Q: What does r2SCAN meta-GGA give for Sr2Ge2Bi (space group P4/mbm, tetragonal)?
A: The ρ is 6.09 g/cc, the signed distance to the hull of all other phases (positive above) is 71 meV atom⁻¹, the cohesive energy is 3.41 eV per atom and the total density of states (TDOS) at EF is 0.24 per eV per atom.

Task: estimate the r2SCAN meta-GGA result for Ta2ZrN (space group P4/nmm, tetragonal).
Answer: ρ 12.78 g/cc, signed distance to the hull of all other phases (positive above) 11 meV atom⁻¹, cohesive energy 7.57 eV per atom and total density of states (TDOS) at EF 0.72 per eV per atom

Task: estimate the r2SCAN meta-GGA result for La3SiCl3 (space group I4132, cubic).
Answer: ρ 4.26 g/cc, signed distance to the hull of all other phases (positive above) -40 meV atom⁻¹, cohesive energy 4.87 eV per atom and total density of states (TDOS) at EF 0.39 per eV per atom

Q: What does r2SCAN+rVV10 give for ScCuSeS (space group P3m1, trigonal)?
A: The ρ is 4.68 g/cc and the cohesive energy is 4.90 eV per atom.

Q: What does r2SCAN meta-GGA give for Zn3Fe5 (space group R-3m, rhombohedral)?
A: The ρ is 8.00 g/cc, the signed distance to the hull of all other phases (positive above) is 57 meV atom⁻¹, the cohesive energy is 3.43 eV per atom and the total density of states (TDOS) at EF is 0.37 per eV per atom.

Q: What does r2SCAN+U give for Al15PdCu8O32 (space group C2/m, monoclinic)?
A: The ρ is 4.79 g/cc, the signed distance to the hull of all other phases (positive above) is 49 meV atom⁻¹ and the total density of states (TDOS) at EF is 0.15 per eV per atom.

In the lab, Ca3N2 (Ia-3) shows a density of 2.67 g/cm³ (cubic, 298 K).
Task: estimate the r2SCAN+rVV10 result for calcium nitride (Ca3N2) (space group Ia-3, cubic).
Answer: ρ 2.68 g/cc, signed distance to the hull of all other phases (positive above) -67 meV atom⁻¹ and cohesive energy 4.25 eV per atom

As measured, B (Pnnm) has a density of 2.52 g/cm³ (γ (orthorhombic)). As measured, B (phase not stated) has a cohesive energy of 135 kcal/mol (heat of atomisation).
Q: What does r2SCAN meta-GGA give for γ-boron?
A: The ρ is 2.57 g/cc, the signed distance to the hull of all other phases (positive above) is 29 meV atom⁻¹ and the cohesive energy is 6.16 eV per atom.

In the lab, Be2Rb2Si2O7 (Pnn2) shows a density of 3.2 g/cm³ (single crystal).
Q: What does r2SCAN meta-GGA give for Be2Rb2Si2O7 (space group Pnn2, orthorhombic)?
A: The ρ is 3.11 g/cc, the signed distance to the hull of all other phases (positive above) is -1 meV atom⁻¹ and the cohesive energy is 5.76 eV per atom.

Q: What does r2SCANh give for Cu6HfSi2 (space group P4/mmm, tetragonal)?
A: The ρ is 8.79 g/cc and the signed distance to the hull of all other phases (positive above) is 55 meV atom⁻¹.

Task: estimate the r2SCAN+rVV10 result for AgAsSe3F6 (space group C2/m, monoclinic).
Answer: ρ 4.83 g/cc, signed distance to the hull of all other phases (positive above) -38 meV atom⁻¹ and cohesive energy 3.35 eV per atom

Q: What does r2SCAN+rVV10 give for InMg2AgTe4 (space group I-42m, tetragonal)?
A: The ρ is 4.83 g/cc, the signed distance to the hull of all other phases (positive above) is 9 meV atom⁻¹ and the cohesive energy is 3.09 eV per atom.

Q: What does r2SCAN meta-GGA give for La32GeN31 (space group Pm-3m, cubic)?
A: The ρ is 6.78 g/cc, the signed distance to the hull of all other phases (positive above) is 55 meV atom⁻¹, the cohesive energy is 5.80 eV per atom and the total density of states (TDOS) at EF is 0.17 per eV per atom.

Task: estimate the r2SCAN+rVV10 result for ZnCa2AsN (space group P21/m, monoclinic).
Answer: ρ 4.03 g/cc, signed distance to the hull of all other phases (positive above) -36 meV atom⁻¹ and cohesive energy 3.87 eV per atom

Q: What does r2SCAN meta-GGA give for RuNi3Sc4 (space group P4/mmm, tetragonal)?
A: The ρ is 6.01 g/cc, the signed distance to the hull of all other phases (positive above) is 6 meV atom⁻¹, the cohesive energy is 5.07 eV per atom and the total density of states (TDOS) at EF is 0.60 per eV per atom.

As measured, Zn2SiO4 (willemite, R-3) has a density of 4 g/cm³ (specific gravity of mineral).
Q: What does r2SCAN+rVV10 give for zinc silicate-III (space group Pnma, orthorhombic)?
A: The ρ is 4.33 g/cc, the signed distance to the hull of all other phases (positive above) is 14 meV atom⁻¹ and the cohesive energy is 5.07 eV per atom.

Q: What does r2SCAN meta-GGA give for Tm7ScTa8C16 (space group P-1)?
A: The ρ is 11.81 g/cc, the signed distance to the hull of all other phases (positive above) is 5 meV atom⁻¹ and the total density of states (TDOS) at EF is 0.14 per eV per atom.

Q: What does rev-vdW-DF2 give for yttrium tritelluride (YTe3) (space group Cmcm, orthorhombic)?
A: The ρ is 6.54 g/cc, the signed distance to the hull of all other phases (positive above) is -21 meV atom⁻¹ and the total density of states (TDOS) at EF is 0.24 per eV per atom.

Q: What does r2SCAN+rVV10 give for SnIn2CdAs4 (space group I-42m, tetragonal)?
A: The ρ is 5.62 g/cc, the signed distance to the hull of all other phases (positive above) is 1 meV atom⁻¹ and the cohesive energy is 3.05 eV per atom.

Q: What does r2SCAN meta-GGA give for V4Ra3O13 (space group C2/c, monoclinic)?
A: The ρ is 5.11 g/cc, the signed distance to the hull of all other phases (positive above) is -3 meV atom⁻¹ and the cohesive energy is 5.92 eV per atom.

Task: estimate the r2SCAN meta-GGA result for Sn12AgSr3O16 (space group P1, triclinic).
Answer: ρ 5.67 g/cc, signed distance to the hull of all other phases (positive above) 141 meV atom⁻¹, cohesive energy 4.54 eV per atom and total density of states (TDOS) at EF 0.21 per eV per atom

Task: estimate the r2SCAN meta-GGA result for Ru19Sc5P12 (space group P-62m, hexagonal).
Answer: ρ 8.13 g/cc, signed distance to the hull of all other phases (positive above) -3 meV atom⁻¹, cohesive energy 5.89 eV per atom and total density of states (TDOS) at EF 0.42 per eV per atom

As measured, ZrN (NaCl type, Fm-3m) has a cohesive energy of 7.25 eV per atom. As measured, ZrN (fcc, Fm-3m) has a density of 7.32 g/cm³.
Task: estimate the r2SCAN+rVV10 result for rock-salt zirconium nitride (space group Fm-3m, cubic) (without spin polarization).
Answer: ρ 7.28 g/cc, cohesive energy 7.39 eV per atom and total density of states (TDOS) at EF 0.322 per eV per atom

Task: estimate the r2SCAN+rVV10 result for Ba5Sr4Ca4 (space group I4/m).
Answer: ρ 2.78 g/cc, signed distance to the hull of all other phases (positive above) 20 meV atom⁻¹, cohesive energy 2.13 eV per atom and total density of states (TDOS) at EF 0.64 per eV per atom

In the lab, Mn4CsCl9 (I41/a) shows a density of 3.26 g/cm³ (pycnometric).
Task: estimate the r2SCAN+U+rVV10 result for Mn4CsCl9 (space group I41/a, tetragonal).
Answer: ρ 3.23 g/cc and signed distance to the hull of all other phases (positive above) -1 meV atom⁻¹

Task: estimate the r2SCAN+rVV10 result for PrAg2KI6 (space group C2, monoclinic).
Answer: ρ 4.81 g/cc and signed distance to the hull of all other phases (positive above) 62 meV atom⁻¹

Task: estimate the r2SCAN meta-GGA result for Ga3ZrY (space group Cmcm, orthorhombic).
Answer: ρ 6.44 g/cc, signed distance to the hull of all other phases (positive above) 200 meV atom⁻¹, cohesive energy 4.22 eV per atom and total density of states (TDOS) at EF 0.54 per eV per atom

Q: What does r2SCAN meta-GGA give for Pd5InP (space group P4/mmm)?
A: The ρ is 10.37 g/cc, the signed distance to the hull of all other phases (positive above) is -65 meV atom⁻¹, the cohesive energy is 4.36 eV per atom and the total density of states (TDOS) at EF is 0.15 per eV per atom.

Q: What does r2SCAN meta-GGA give for Bi2OsTi4 (space group I4/mcm, tetragonal)?
A: The ρ is 9.28 g/cc, the signed distance to the hull of all other phases (positive above) is 54 meV atom⁻¹ and the cohesive energy is 4.85 eV per atom.

Task: estimate the r2SCAN+rVV10 result for MoSmO4Br (space group C2/m, monoclinic).
Answer: ρ 5.04 g/cc and signed distance to the hull of all other phases (positive above) 15 meV atom⁻¹

Q: What does r2SCAN meta-GGA give for Nb3VMo3Ru (space group Pmmm) (no spin)?
A: The ρ is 9.40 g/cc, the cohesive energy is 6.09 eV per atom and the total density of states (TDOS) at EF is 0.538 per eV per atom.

Q: What does r2SCAN meta-GGA give for GaIrMg2 (space group P63/mmc, hexagonal)?
A: The ρ is 7.42 g/cc, the signed distance to the hull of all other phases (positive above) is -39 meV atom⁻¹, the cohesive energy is 3.85 eV per atom and the total density of states (TDOS) at EF is 0.52 per eV per atom.